According to r2SCAN+D3(BJ), hexagonal YHCl2 (space group P63/mmc, No. 194) has a mean electron effective mass of 1.55 electron masses.